Simulation summary

Ti₂Se₃ (space group P2₁/m)
functional: GAM
density of states N(E) averaged over approximately E_F ± 0.2 eV: 0.583 states/eV per atom

Co₂ZnSi(110) slab (space group P4/mmm), 15.2 Å film
functional: PBEsol
density of states N(E) averaged over approximately E_F ± 0.2 eV: 0.682 states/eV per atom

diindium selenide (In₂Se) (space group P-3m1), (10-10)-oriented surface, 10.5 Å film
functional: PBEsol
density of states N(E) averaged over approximately E_F ± 0.2 eV: 0.227 states/eV per atom

CoVS3 (space group P21/m), (100) surface, 5.8 Å film
functional: r2SCAN
density of states N(E) averaged over approximately E_F ± 0.2 eV: 0.871 states/eV per atom

SrAg4Ge2 (space group Cmmm)
functional: PBEsol
density of states N(E) averaged over approximately E_F ± 0.2 eV: 0.319 states/eV per atom
Voigt–Reuss–Hill shear modulus: 31.21 GPa
Hill-averaged Young's modulus: 82.73 GPa
Poisson's ratio from the Hill-averaged bulk and shear moduli: 0.325
longitudinal sound velocity v_l (polycrystalline): 3.880 km/s
polycrystalline transverse sound velocity: 1.974 km/s

SrMgLaIn, (110) film, about 14 Å thick, with Cd for the outermost In
functional: r2SCAN
density of states N(E) averaged over approximately E_F ± 0.2 eV: 0.923 states/eV per atom

NiAs-type titanium monosulphide(11-20) slab, 11.2 Å film
functional: mBEEF
density of states N(E) averaged over approximately E_F ± 0.2 eV: 0.714 states/eV per atom

LaZn₂GaGe (space group Imm2)
functional: PBEsol
density of states N(E) averaged over approximately E_F ± 0.2 eV: 0.283 states/eV per atom
Voigt–Reuss–Hill shear modulus: 41.13 GPa
Hill-averaged Young's modulus: 105.5 GPa
Poisson's ratio from the Hill-averaged bulk and shear moduli: 0.283
longitudinal sound velocity v_l (polycrystalline): 4.348 km/s
polycrystalline transverse sound velocity: 2.393 km/s

Ru₃CuAl₂(10-10) slab (space group P-3m1), 3.6 Å film
functional: PBEsol
density of states N(E) averaged over approximately E_F ± 0.2 eV: 1.344 states/eV per atom

Ta₅RhPt₄(101) slab (space group P4/mmm), 8.3 Å film
functional: EV93
density of states N(E) averaged over approximately E_F ± 0.2 eV: 0.947 states/eV per atom

NiAuSnSb(11-20) slab (space group P3m1), 4.1 Å film
functional: LDA
density of states N(E) averaged over approximately E_F ± 0.2 eV: 0.618 states/eV per atom

ScHf₂Rh₄Zn(10-10) slab (space group R-3m), 3.9 Å film
functional: PBEsol
density of states N(E) averaged over approximately E_F ± 0.2 eV: 0.612 states/eV per atom

AgPSe(100) slab (space group Pnma), 18.4 Å film
functional: r2SCAN+SOC
density of states N(E) averaged over approximately E_F ± 0.2 eV: 0.133 states/eV per atom

Ti4IrCu, (110) film, about 8 Å thick
functional: HSE06
density of states N(E) averaged over approximately E_F ± 0.2 eV: 0.543 states/eV per atom

Mn₂TiSe₄ (space group Cm)
functional: HSE06
density of states N(E) averaged over approximately E_F ± 0.2 eV: 0.074 states/eV per atom
spin polarisation of the electronic states near the Fermi level: 94.31 %
maximum site-projected spin moment: 4.545 μ_B

NiAs-type cobaltous sulfide(10-10) slab (space group P6₃/mmc), 11.4 Å film
functional: MS-PBEl
density of states N(E) averaged over approximately E_F ± 0.2 eV: 0.540 states/eV per atom